Computed values

| compound | space group | theory | remark | calculated E_gap [eV] |
|---|---|---|---|---|
| Rb2TiO3 (rubidium metatitanate) | No. 64 | HSE06 | - | 5.67 |
| NdO4Rb5 | No. 59 | DD-RSH-CAM | 4f levels left out | 4.95 |